Computed values

Within r2SCAN, the (110) surface of tetragonal Rb4HfTe4 (I-42m, No. 121) (slab thickness = 5.2 Å) is found to have an ionization energy of 4.04 eV.
Within r2SCAN+D3(BJ), a vanadium atom occupying a zinc lattice site (site 2 of 2) in triclinic Cd2ZnTe3 (P1, No. 1) (1 of 4 replaced) is found to have a substitution energy of 0.84 eV.